Computed values

amorphous indium zinc oxide with an atomic In:Zn ratio of 1:1, Zn atom (bonded to 4 O at 1.92 to 2.06 Å), sample 7, generated by quenching, no defect introduced by LAK on r²SCAN geometries (remark: such values missed their lab check; a learned potential made the glass) -> electric quadrupole interaction constant C_Q(⁶⁷Zn) 21.7 MHz
4H-silicon carbide, substitutional boron on the silicon site next to substitutional boron on the silicon site (B_Si–B_Si), 4H polytype, charge -1, C1 symmetry, atom: the defect's B with the shorter distance to its nearest C, with 3 C as neighbours by r2SCAN meta-GGA -> largest principal self-force constant with all other atoms frozen 21.6 eV/Å², self-force constant along the middle principal axis with the rest of the lattice frozen 20.7 eV/Å², smallest eigenvalue of the on-site force-constant matrix with all other atoms held fixed 9.82 eV/Å²
rupture of the silicon–oxygen bond of the low-k organosilicate model compound Si(OSiH3)2(CH3)-OSiH3 by the combined action of H3PO4 and H3O⁺ in an aqueous medium, microsolvated by 3 additional H2O, c(preassociated etchant) = 1 mol/L, direct path without an adduct by LC-ωPBE-D3(BJ)/SMD//B3LYP-D4 (remark: this method missed its lab check; the change with temperature is unreliable) -> log10 of the per-bond transition state theory rate in s⁻¹ at 80 °C with 1 M preformed etchant complex 0.3, log10 of the per-bond transition state theory rate in s⁻¹ at 160 °C with 1 M preformed etchant complex 0.7
perovskite-type SrTiO3 in which barium replaces 4 of the strontium atoms in 8 formula units, one quasi-random cell, (110) film at 0% biaxial strain, space group Cc, pseudocubic axes a ≤ b by r²SCAN+rVV10 (remark: not checked against measurements; for one orientation of the dopants) -> lattice parameter a 3.951 angstrom, unit-cell dimension b 3.951 angstrom, cell length c 3.950 angstrom, volume per formula unit 61.67 Å3, average cation–anion–cation bond angle between linked octahedra 174.0 deg, maximum deviation from 90° of the angles between lattice vectors 0.1 deg
amorphous InGaZnO4 with no surface termination, recoil ejection of Zn from the surface, Zn atom 1.55 Å below the topmost atom, with 3 Zn-O bonds to the surface, recoil along the outward surface normal, 1.16 nm² cell, 0 K by r2SCAN meta-GGA (remark: a learned potential made the glass; on a coarse k-mesh that may miss the band edges) -> theoretical pre-kick E_gap of the slab 2.02 eV
reaction (CH3)3CNH2* → CH3C(CH2)(CH3)NH2* + H* on Mo(110) with 1.1 toluene per nm² preadsorbed, lateral cell area: 1.75 nm² by harmonic transition-state theory on r²SCAN+rVV10//rev-vdW-DF2 (remark: the same calculation in rev-vdW-DF2 missed its lab check on clean surfaces' barriers; any barrier to entering the layer is left out; may be too fast, as any rise to the separated fragments isn't counted) -> log₁₀ of the reaction probability per gas-surface collision at 300 °C, without blocking by the layer 0.0
Sc/P co-substituted Pca2₁ HfO2 (Sc on 6.25% of cation sites, P on 6.25% of cation sites), 0 GPa, Hf28Sc2P2O64 quasirandom supercell, single configuration by r²SCAN+rVV10 -> density 9.649 g/cm³, effective phonon frequency of the polar modes 285 cm-1
Ti(C2H5)2F2 + Zn(C2H5)2 → Ti(C2H5)3F + Zn(C2H5)F (gas-phase ligand exchange) by collision-limit rate theory on PBE0-D3(BJ)//ωB97X-D3(BJ) (remark: not checked against measurements; no saddle was found, and the real rate may be far lower) -> upper limit to log₁₀ k at 100 °C (high-pressure limit, k in cm³ molecule⁻¹ s⁻¹) -24.4, upper limit to log₁₀ k at 200 °C (high-pressure limit, k in cm³ molecule⁻¹ s⁻¹) -21.2, upper limit to log₁₀ k at 300 °C (high-pressure limit, k in cm³ molecule⁻¹ s⁻¹) -19.1, upper limit to log₁₀ k at 400 °C (high-pressure limit, k in cm³ molecule⁻¹ s⁻¹) -17.6
surface formed by adsorbing HBr on bare MgO(100) at an areal density of 2.8 nm⁻², removal of one surface atom as MgBr2(g), A = 1.41 nm² per surface cell by HSE06//r²SCAN+rVV10 (remark: not checked against measurements; a rebuilt layer, which a real surface needn't reach; an upper bound) -> energy of removal at the most favourable site found, using surface ligands where any are needed 1.89 eV
threefold-coordinated Si atom with one dangling bond and three Si neighbours, near the interface between HfO2 and Si(001), 0.7 Å into the Si from interface 2, the lower (001) face of Si against HfO2, total charge 0, reaction: Si-H + H2O → Si-OH + H2 by r2SCAN meta-GGA (remark: one path at one site in one model; an end point may not be fully relaxed; more than one step, with one saddle converged; not checked against measurements) -> relative energy of the transition structure (zero: neutral passivated defect alone + gaseous H2O) 0.02 eV
third transition state for cleavage of the Si–O bond in the SiO2 cluster model Si(OH)3-OSi(OSiH3)3 by HF2⁻ in aqueous solution, 3 further explicit waters, etchant at 1 mol/L, associative path; at this point: Si-O breaks by B3LYP-D4/C-PCM -> silicon–oxygen separation along the bond to the leaving group 2.191 angstrom, magnitude of the imaginary vibrational frequency 108 cm-1
Nb(110) surface carrying 1.1 adsorbed bromine atoms per nm², with no termination before adsorption, reaction 1/2 Br2(g) → Br(surface), A = 0.92 nm² per surface cell by RPBE//r²SCAN+rVV10 (remark: r2SCAN+rVV10 missed its lab check) -> mean reaction energy between zero coverage and this coverage -2.73 eV
diamond-cubic germanium in No. 227, substitutional yttrium impurity (Y_Ge), at the measured lattice, charge 0, spin 1/2, about C3v symmetry, nucleus: Ge with 4 Ge at 2.43 to 2.61 Å and 1 Y at 2.92 Å, 5.68 Å from the atom with the most spin, mean of 3 alike by r²SCAN on HSE06 geometries (remark: this charge is never the stable one; probably depends on the cell's size; sensitive to the k-mesh) -> atomic spin population (Voronoi partitioning) 0.032 electrons
Ta(110) surface, no adsorbates or surface termination groups, reaction TaCl5 → TaCl4* + Cl* (dissociative adsorption), lateral cell area of 1.23 nm² by r²SCAN+rVV10 (remark: other bonds change too) -> zero-point vibrational energy (ZPVE) correction to the reaction energy of the product relative to the separated reactants 0.02 eV
reaction Co(acac)2* → Co(CH3C(O)CHC(CH2)O)(acac)* + H* on Si-terminated CoSi2(111) precovered with 2.7 acac per nm², 1.49 nm² cell, acac: acetylacetonate by harmonic transition-state theory on optB88-vdW//rev-vdW-DF2 (remark: the same calculation in rev-vdW-DF2 missed its lab check on clean surfaces' barriers; an adsorbed state may be short-lived; the barrier may be far too high, as the path may not begin at the reactant's lowest pose; the surface itself rearranges; the layer rearranges into a higher form than its reference, and a lower one may exist; the search may have missed a lower arrangement of the layer; may be too fast, as any rise to the separated fragments isn't counted) -> log₁₀ of the forward rate constant kf (s⁻¹) at 200 °C -6.2, log₁₀ of the forward rate constant kf (s⁻¹) at 300 °C -2.9, log₁₀ of the forward rate constant kf (s⁻¹) at 400 °C -0.6
amorphous HfO2 with 6.7 OH per nm², band of the antisymmetric Hf-O stretch of OH bonded to two Hf (the higher in wavenumber of 2 such; one mode per cell) at the reacting site after the step O-HfCl3* + H2O → O-HfCl2(OH)* + HCl (earlier: HfCl4 binds at O-H and loses Cl as HCl), 1.2 nm² cell by GGA-PBEsol (remark: one small patch, and a learned potential made the glass; the product may have lower forms) -> bond length averaged over the stretching bonds 2.075 angstrom
the aqueous cleavage of the Si-Si bond of Si(OH)-Si at a corner of a ten-atom cage cut from silicon and capped with H, as on a (111) face (a cluster model of silicon) by water (helped by H3PO4), 3 further explicit waters, etchant at 1 mol/L, associative path by ωB97M-V/C-PCM//B3LYP-D4 (remark: this method missed its lab check) -> G(reactant complex) − G(separated reactants) at 25 °C 12.5 kJ mol⁻¹, Gibbs energy of activation for TS1 measured from the separated reactants (Si-O formation and H transfer, 25 °C) 95.0 kJ mol⁻¹, G(first intermediate, adduct) − G(separated reactants) at 25 °C 89.4 kJ mol⁻¹, free energy of intermediate 2, with the bond cleaved and a new group on the centre, relative to the isolated reactants at 25 °C 102.4 kJ mol⁻¹, Gibbs free energy of the product complex relative to the separated reactants at 25 °C -52.2 kJ mol⁻¹
antipolar orthorhombic (Pbca) HfO2 with Al on 6.25% of the cation sites and W on 3.12% of the cation sites, stress-free, one quasi-random Hf29Al2WO64 cell by GGA-PBEsol (remark: not checked against measurements) -> energy relative to the polar orthorhombic Pca2_1 phase -2.3 meV per formula unit
cobalt in No. 225, foreign Si atom on the (111) crystal face, Si dopant occupying a step-edge Co lattice site, one dopant per 7.3 Å step length, non-reconstructed (332) vicinal slab, 11.3 Å terraces, close-packed B-step with a triangular microfacet by GGA-PBEsol -> height relative to the unrelaxed step edge -0.10 angstrom, Δx from the unrelaxed step edge (+x towards the lower terrace) -0.10 angstrom, d_min(Si-Co) 2.37 angstrom
bare TiN(100), C atom (in C3H8N; bonded to 3 H and C) of the adsorbed product of the step Zr(NEtMe)4 → Zr(NEtMe)3* + NEtMe*, coverage 0.86 per nm² by r²SCAN ΔSCF on r²SCAN+rVV10 geometries (remark: not checked against measurements; the product may have lower forms; the hole is probably overscreened in this small cell) -> core-level C 1s binding-energy shift (relative to C bonded to 3 H and C in gaseous Zr(NEtMe)4, after adding the adsorbate-free surface's work function) -1.48 eV, final-state (screening) part of the C 1s shift (relative to C bonded to 3 H and C in gaseous Zr(NEtMe)4, after adding the adsorbate-free surface's work function) -1.76 eV
m-zirconium oxide, substitutional aluminum on the zirconium site next to substitutional carbon on the oxygen site (Al_Zr–C_O), charge +2, spin 1/2, on the O site with 3 Zr at a mean 2.09 Å, about C1 symmetry, nucleus: Zr with 7 O at 2.08 to 2.30 Å, 3.21 Å from the atom with the most spin by r²SCAN on HSE06 geometries (remark: the isotropic part lacks core polarization; in a test radical the isotropic part was over 25% off the all-electron value) -> axial hyperfine parameter b of ⁹¹Zr (defined by A∥ = a + 2b) -2.32 MHz
single Mg adatom on the bare anatase TiO2(101) surface by r²SCAN+rVV10 (remark: this method missed its lab check on metal adatoms; the program warned about an electronic state; one such structure, met by chance) -> adsorption energy vs. the gas-phase atom in the incorporated or restructured geometry -3.487 eV
one Hf atom on suspended single-layer 1H-MoTe2 with two vertically aligned Te vacancies, one per face, transition-state structure for through-plane migration across the sheet by r²SCAN+rVV10 (remark: the saddle is unconfirmed) -> out-of-plane distance from the center plane of the sheet 1.37 angstrom, atoms-in-molecules (AIM) charge on Hf 1.24 e, Hirshfeld spin population of Hf, N↑ − N↓ 0.11 μ_B, net spin moment 0.0 μ_B, shortest Hf–Mo interatomic distance 2.67 angstrom, shortest Hf–Te interatomic distance 2.95 angstrom
wurtzite zinc(II) oxide in No. 186, nickel at an interstitial site (Ni_i), 1 × 10^20 defects per cm^3, each with charge +2 and 2 unpaired electrons, no phonon scattering by free carriers by PBEsol (partly with r²SCAN force constants) + T-matrix and Boltzmann transport (remark: the same calculation in r2SCAN missed its lab check on dopants that give free carriers; the defect's scattering is probably a little low; leaves out scattering by the defect's spin or reorientation) -> κL (⊥ c, 300 K) 27.7 W/m·K, lattice thermal conductivity along the c axis at 300 K 30.5 W/m·K
solid Y(C12H24N3)3 (C12H24N3 has SMILES CC(C)N=C([N-]C(C)C)N1CCCCC1), molecular crystal, SG P-1, 2 f.u./primitive cell, hypothetical packing modeled on the Ce analog by rev-vdW-DF2 -> Y-N bond length (avg.) 2.384 angstrom, intermolecular d_min(H···H) 2.21 angstrom, minimum intermolecular C–H distance 2.78 angstrom, intermolecular d_min(C···C) 3.51 angstrom
amorphous SiO2 with 4.1 OH per nm², band of the antisymmetric Si-O stretch of O bonded to two Si (the higher in wavenumber of 2 such; one mode per cell) at the reacting site after the step O-H* + O-Si(nPr)Cl2* → (O)2Si(nPr)Cl* + HCl (earlier: Si(nPr)Cl3 binds at O-H and loses Cl as HCl), 1.5 nm² cell by r²SCAN+rVV10 (remark: such values missed their lab check in r2SCAN+rVV10; one small patch, and a learned potential made the glass; the product may have lower forms) -> wave number (harmonic) 1053 cm-1, harmonic frequency ω of the deuterated analog (D for H) 1060 cm-1
a single W adatom on bare TaC(100) by RPBE (remark: the same calculation in r2SCAN+rVV10 missed its lab check on metal adatoms) -> adatom binding energy relative to the free atom (negative = bound) -3.988 eV
ordered In0.5Al0.5P in No. 115, substitutional palladium on the aluminum site (Pd_Al), atoms exchanged with reservoirs of the pure elements by HSE06 hybrid DFT (remark: a hybrid suits this metal reservoir poorly; not checked against measurements) -> defect formation enthalpy with the Fermi energy at midgap 2.08 eV, favored charge state for the Fermi level at the gap center -1 e, E_f(q = +1, EF = E_VBM) 2.19 eV, E_f(q = 0, EF = E_VBM) 2.46 eV, E_f(q = -1, EF = E_VBM) 3.21 eV, E_f(q = -2, EF = E_VBM) 4.80 eV
amorphous gallium zinc oxide with an atomic Ga:Zn ratio of 1:2, O atom (bonded to 2 Ga and 1 Zn; 3.98 Å from the defect) at an O vacancy (charge +2; the missing O was bonded to 2 Ga and 1 Zn; nearest metals Zn at 2.8 Å, Ga at 2.9 Å, Ga at 3.0 Å, Zn at 3.0 Å and Ga at 3.3 Å) by r2SCAN meta-GGA (remark: such values missed their lab check; a learned potential made the glass; includes a lasting rearrangement of the glass) -> ¹⁷O C_Q 5.64 MHz, electric field gradient asymmetry parameter 0.49
Ga_Si near the SiO2/GaN polar-face interfaces, 5.9 Å into the amorphous SiO2 from interface 1, the Ga face, (0001), of GaN against SiO2, at a site bonded to 4 O, Fermi level at the VBM of GaN, against α-Ga and Si by HSE06 hybrid DFT (remark: one site in one model; a hybrid's energy for a metal is a doubtful reference; not checked against measurements) -> E_form(q = 0) 5.95 eV, E_form(q = -1) 6.22 eV
gaseous BCl(OiPr), name: chloro(isopropoxo)boron by binary-encounter-Bethe (BEB) theory on G0W0 levels//ωB97X-D3(BJ) (remark: not checked against measurements) -> total ionisation cross section σ_ion for 10 eV electrons 0.171 Å², total ionisation cross section σ_ion for 12 eV electrons 0.407 Å², total ionisation cross section σ_ion for 15 eV electrons 1.69 Å², total ionisation cross section σ_ion for 20 eV electrons 5.03 Å², total ionisation cross section σ_ion for 30 eV electrons 10.0 Å², total ionisation cross section σ_ion for 50 eV electrons 14.2 Å²
gaseous Ta(GeH3)Cl4, name: tetrachloro(germyl)tantalum by binary-encounter-Bethe (BEB) theory on G0W0 levels//ωB97X-D3(BJ) (remark: not checked against measurements) -> Maxwellian-averaged ionization rate coefficient at an electron temperature of 2 eV 5.1e-16 m³/s, Maxwellian-averaged ionization rate coefficient at an electron temperature of 3 eV 4.7e-15 m³/s, Maxwellian-averaged ionization rate coefficient at an electron temperature of 5 eV 3.2e-14 m³/s, Maxwellian-averaged ionization rate coefficient at an electron temperature of 10 eV 1.7e-13 m³/s